Within LDA, zincblende Al0.75Sc0.25N containing substitutional Be (2.08 at.%, cation basis) and O (2.08 at.%, anion basis) (stress-free, one quasi-random Al35Sc12BeN47O cell) (remark: not checked against measurements) is found to have a unit-cell parameter a of 4.451 angstrom.